First-principles data

Q: What does r²SCAN-D4//ωB97X-D3(BJ) give for the Cl⁻ + WF₃Cl₂⁺ ion-pair channel of gas-phase WF₃Cl₃ under electron impact (remark: not checked against measurements)?
A: The thermochemical threshold Eth(0 K) is 7.90 eV.

Task: estimate the scalar-relativistic r²SCAN result for an isolated Zr⁰–Re⁰ atom pair (different orbitals for different spins, lowest state found).
Answer: ⟨S²⟩ value at R = 0.8 Å 0.76, ⟨S²⟩ value at R = 0.9 Å 0.75, ⟨S²⟩ value at R = 1 Å 0.75, ⟨S²⟩ value at R = 1.1 Å 0.75, ⟨S²⟩ value at R = 1.2 Å 0.75 and ⟨S²⟩ value at R = 1.3 Å 0.75

Q: What does r²SCAN-D4/SMD//B3LYP-D4 give for the aqueous oxidation of the Ge-H bond of GeH(GeH3)2-H (a cluster model of germanium) by peracetic acid with HF (3 extra explicit H2O, preassociated etchant at 1 mol/L, concerted oxidation) (remark: this method missed its lab check; B3LYP-D4 and ωB97M-V disagree, so the saddle may be misplaced; ωB97M-V's barriers for Ge and SiGe are far above those from measured etch rates)?
A: The Gibbs free energy barrier at 25 °C (largest rise from the reactants or any preceding minimum) is 62.9 kJ mol⁻¹ and the log10(k_Eyring/s⁻¹) per bond at 25 °C with 1 mol/L pre-associated etchant is 1.8.

Q: What does a collision-limit estimate on ωB97M-V//PBE0-D3(BJ) give for the gas-phase reaction InCl(OH)2 → InCl(OH) + OH (remark: not checked against measurements)?
A: The log10 of an upper bound on the high-pressure rate constant in s⁻¹ at 200 °C is -19.8, the log10 of an upper bound on the high-pressure rate constant in s⁻¹ at 300 °C is -13.1 and the log10 of an upper bound on the high-pressure rate constant in s⁻¹ at 400 °C is -8.5.

Q: What does ωB97X-D3(BJ) give for gaseous CuCl(C2Me2)⁺ (doublet, cation of: (2-butyne)chlorocopper)?
A: The Cu–Cl separation is 2.045 Å, the distance between the central Cu atom and a coordinating C atom is 2.076 Å and the C2Me2-Cu-Cl angle is 180 degrees.

Task: estimate the LAK ΔSCF on r²SCAN geometries result for the nearest metal to an H on metal at an O vacancy holding two H (charge 0) in amorphous Ga-Zn oxide (Ga:Zn = 2:1) (remark: not checked against measurements; a learned potential made the glass).
Answer: ΔEB(Ga 2p) relative to the Ga average in the defect-free film (mean of 4 sites where the atom is Ga) 0.17 eV, lowest Ga 2p binding energy shift among 4 Ga sites with respect to the Ga average in the defect-free film 0.07 eV, Ga 2p core-level binding energy shift relative to the Ga average in the defect-free film (maximum over 4 sites where the atom is Ga) 0.37 eV and Ga 2p XPS BE shift variability between sites where the probed atom is Ga (1 SD, n = 4) 0.14 eV

Q: What does scalar-relativistic r²SCAN give for an isolated Cd⁰–W⁰ atom pair (different orbitals for different spins, lowest state found) (remark: spin-contaminated, so the true ground state's may differ)?
A: The twice the total spin projection (2S_z) at 0.4 Å is 2.

Q: What does r²SCAN+rVV10 give for the reaction AlBr2* + F* → Al vacancy + AlFBr2(g) at a top Al atom (originally bonded to 3 O and 3 F) on fluorinated α-Al₂O₃ (0001) surface with an F coverage of 15.3 nm⁻² (1.37 nm² surface cell) (remark: not checked against measurements; a state may be metastable)?
A: The ΔE_des of the etch product is 2.05 eV.

Q: What does r2SCAN meta-GGA give for an In atom (bonded to 6 O; 3.01 Å from the defect) at interstitial H (charge -1; as H on metal; nearest metals In at 1.8 Å, In at 2.0 Å, In at 2.2 Å, In at 3.0 Å and In at 3.4 Å) in a-In₂O₃ (remark: not checked against measurements; a learned potential made the glass; usually not the lowest form at this charge; includes a lasting rearrangement of the glass; without the cell's charged background, about 0.2 eV higher per unit of positive charge; with the core hole its sign may differ)?
A: The initial-state chemical shift of the In 1s binding energy from its mean in the defect-free film is -0.25 eV and the initial-state contribution to the In 1s binding energy shift, referenced to the same atom with no defect present is 0.01 eV.

Q: What does GGA-PBEsol give for randomly placed Si vacancies in NiSi2 in Fm-3m (2.9 per 100 lattice sites, or 4% of the Si sites)?
A: The crystallographic density Dx is 4.85 g/cm^3 and the ΔV/V0 vs. the defect-free crystal with equal site count (uncertainty ≥ 0.5 percentage points) is -1.7 %.

Task: estimate the RPBE ΔSCF on r²SCAN+rVV10 geometries result for a C atom (bonded to 3 H and Ga, and to Mo of the surface; one of 3 alike) of intact adsorbed GaMe3 on bare Mo(110) (coverage 0.89 per nm²) (remark: not checked against measurements; at best metastable, as a reacted form is lower).
Answer: C 1s core-level shift relative to C bonded to 3 H and Ga in gas-phase GaMe3, with the work function of the adsorbate-free surface added -1.50 eV

Task: estimate the r²SCAN+rVV10//rev-vdW-DF2 result for I atom transfer from adsorbed SiHI₂ to the Si-terminated C54-TiSi₂(111) surface, leaving SiHI* (remark: the same calculation in rev-vdW-DF2 missed its lab check).
Answer: activation energy from the adsorbed reactant 0.06 eV

Q: What does PBEsol on HSE06 geometries give for C on O's site next to interstitial H in HfZrO4 in Pc (polar orthorhombic phase, Hf and Zr in alternate (001) planes, charge 0, spin 1/2, on the O site with 2 Hf and 1 Zr at a mean 2.11 Å, about C1 symmetry, nucleus: Hf with 6 O at 2.07 to 2.23 Å, 1 C at 2.15 Å and 1 H at 2.54 Å, 2.15 Å from the atom with the most spin) (remark: this charge is never the stable one)?
A: The site spin magnetisation (Voronoi-cell integration) is 0.008 electrons.

Task: estimate the r2SCAN meta-GGA result for an O atom (bonded to 2 In and 2 Zn; 2.51 Å from the defect) at interstitial H (charge -1; as a hydroxyl; nearest metals Ga at 2.4 Å, In at 2.4 Å, Zn at 2.5 Å, Zn at 2.7 Å and In at 3.1 Å) in amorphous In-Ga-Zn oxide (In:Ga:Zn = 2:2:1) (remark: such values missed their lab check; a learned potential made the glass; metals trap two of the electrons, and in HSE06 such forms are almost never as stable as charge +1; includes a lasting rearrangement of the glass).
Answer: ¹⁷O quadrupole coupling constant (C_Q) 3.33 MHz and electric-field-gradient (EFG) asymmetry η 0.76

Task: estimate the ωB97M-V/SMD//B3LYP-D4 result for the fourth intermediate in the aqueous cleavage of the Ti-O bond of Ti(OH)3-OTi(OH)3 (a cluster model of TiO2) by H2O2 (keeping its O-O bond) (3 further explicit waters, etchant at 1 mol/L, a path on which the metal first binds the new group; at this point: with the bond whole and a new group other than water on the metal).
Answer: WBI(Ti–O_leaving) 0.37, IAO partial charge of the central Ti 1.43 e and charge of the departing O atom in the intrinsic atomic orbital basis -0.81 e

Task: estimate the LAK on r²SCAN geometries result for an O atom (bonded to 1 In, 1 Ga and 1 Zn at 1.84 to 2.18 Å) in reduced-density amorphous InGaZnO₄ (ρ = 5.24 g cm⁻³) (defect-free quenched configuration #2) (remark: such values missed their lab check; a learned potential made the glass).
Answer: ¹⁷O quadrupole coupling constant (C_Q) -4.18 MHz